Computed values

When LaYCu3 (Cmcm) is calculated with DFT-r2SCAN, the real dielectric function ε_1(633 nm) is -11 and the imaginary dielectric function ε_2(633 nm) is 9.5. When face-centered cubic ruthenium is calculated with DFT-r2SCAN, the real dielectric function ε_1(633 nm) is -20 and the imaginary dielectric function ε_2(633 nm) is 43. We ran DFT-r2SCAN on copper germanium sulfide (Cu2GeS3) (P31m, no. 157) and found that its real dielectric function ε_1(633 nm) is 10 and its imaginary dielectric function ε_2(633 nm) is 6.0. We ran DFT-r2SCAN on PdSmSb2 (P4/nmm, no. 129) and found that its real dielectric function ε_1(633 nm) is -4.4 and its imaginary dielectric function ε_2(633 nm) is 9.8. We ran DFT-r2SCAN on SnRh5Si (P4/mmm, no. 123) and found that its real dielectric function ε_1(633 nm) is -6.5 and its imaginary dielectric function ε_2(633 nm) is 23. We ran DFT-r2SCAN on Pb2Ni3Se2 shandite and found that its real dielectric function ε_1(633 nm) is 6.7 and its imaginary dielectric function ε_2(633 nm) is 19. We ran DFT-r2SCAN on ZnPd4Ti4 (I4/mmm, no. 139) and found that its real dielectric function ε_1(633 nm) is 7.3 and its imaginary dielectric function ε_2(633 nm) is 22. We ran DFT-r2SCAN on Nb2BSb (P63/mmc, no. 194) and found that its real dielectric function ε_1(633 nm) is 3.8 and its imaginary dielectric function ε_2(633 nm) is 17. When Sn2Ni4MnCr (R-3m, no. 166) is calculated with DFT-r2SCAN, the real dielectric function ε_1(633 nm) is -0.37 and the imaginary dielectric function ε_2(633 nm) is 15. When In5Ga4 (C2/m) is calculated with DFT-r2SCAN, the real dielectric function ε_1(633 nm) is -40 and the imaginary dielectric function ε_2(633 nm) is 26. When ScLa4Sb5 (I4/mmm, no. 139) is calculated with r²SCAN+rVV10, the real dielectric function ε_1(633 nm) is 8.3 and the imaginary dielectric function ε_2(633 nm) is 11. When Bi2SnInAu4 (Imma, no. 74) is calculated with DFT-r2SCAN, the real dielectric function ε_1(633 nm) is -28 and the imaginary dielectric function ε_2(633 nm) is 21. When Mg4ZrZn5 (P4/mmm) is calculated with DFT-r2SCAN, the real dielectric function ε_1(633 nm) is -19 and the imaginary dielectric function ε_2(633 nm) is 24. We ran DFT-r2SCAN on BiPtPd4 (C2/m, no. 12) and found that its real dielectric function ε_1(633 nm) is -10 and its imaginary dielectric function ε_2(633 nm) is 25. When IrHf4Si (P4/mcc, no. 124) is calculated with DFT-r2SCAN, the real dielectric function ε_1(633 nm) is -1.9 and the imaginary dielectric function ε_2(633 nm) is 20. We ran DFT-r2SCAN on Au5In4Sn (I4/m) and found that its real dielectric function ε_1(633 nm) is -30 and its imaginary dielectric function ε_2(633 nm) is 21. We ran DFT-r2SCAN on Zn2Cu2Ca (I4/mmm, no. 139) and found that its real dielectric function ε_1(633 nm) is -20 and its imaginary dielectric function ε_2(633 nm) is 9.1. When Ga3ZnAg4 (Immm, no. 71) is calculated with DFT-r2SCAN, the real dielectric function ε_1(633 nm) is -28 and the imaginary dielectric function ε_2(633 nm) is 21. We ran DFT-r2SCAN on InPtRhTi (I-4m2, no. 119) and found that its real dielectric function ε_1(633 nm) is 14 and its imaginary dielectric function ε_2(633 nm) is 30. When Zn3Pd2Sc2 (C2/m, no. 12) is calculated with DFT-r2SCAN, the real dielectric function ε_1(633 nm) is -6.3 and the imaginary dielectric function ε_2(633 nm) is 14. When Rh4LaO8 (R-3m, no. 166) is calculated with DFT-r2SCAN, the real dielectric function ε_1(633 nm) is 7.1 and the imaginary dielectric function ε_2(633 nm) is 0.32. We ran DFT-r2SCAN on Pd4Y3Ca (P4/mmm, no. 123) and found that its real dielectric function ε_1(633 nm) is -8.2 and its imaginary dielectric function ε_2(633 nm) is 8.6. When ZnRu3Ta2 (P4/mmm, no. 123) is calculated with DFT-r2SCAN, the real dielectric function ε_1(633 nm) is 17 and the imaginary dielectric function ε_2(633 nm) is 32. When In6Ba (P4/nbm, no. 125) is calculated with DFT-r2SCAN, the real dielectric function ε_1(633 nm) is -3.3 and the imaginary dielectric function ε_2(633 nm) is 29. When GaMo8Nb2 (C2/m, no. 12) is calculated with DFT-r2SCAN, the real dielectric function ε_1(633 nm) is -3.1 and the imaginary dielectric function ε_2(633 nm) is 34. We ran DFT-r2SCAN on SnCuRh2 (P4/mmm, no. 123) and found that its real dielectric function ε_1(633 nm) is 1.0 and its imaginary dielectric function ε_2(633 nm) is 20. When ZnAuBa (P63/mmc, no. 194) is calculated with DFT-r2SCAN, the real dielectric function ε_1(633 nm) is -7.1 and the imaginary dielectric function ε_2(633 nm) is 13. We ran DFT-r2SCAN on La2Y2Ag (I4/mmm) and found that its real dielectric function ε_1(633 nm) is -3.8 and its imaginary dielectric function ε_2(633 nm) is 20. When ZrMnRu2 (P4/mmm) is calculated with DFT-r2SCAN, the real dielectric function ε_1(633 nm) is 7.0 and the imaginary dielectric function ε_2(633 nm) is 22. We ran DFT-r2SCAN on Rh2Sn3 (P63/mmc) and found that its real dielectric function ε_1(633 nm) is 2.2 and its imaginary dielectric function ε_2(633 nm) is 14. We ran DFT-r2SCAN on Mg10CaLi2 (Fmmm, no. 69) and found that its real dielectric function ε_1(633 nm) is -21 and its imaginary dielectric function ε_2(633 nm) is 12. When In4Ti2Zr (I4/mmm, no. 139) is calculated with DFT-r2SCAN, the real dielectric function ε_1(633 nm) is 6.1 and the imaginary dielectric function ε_2(633 nm) is 19.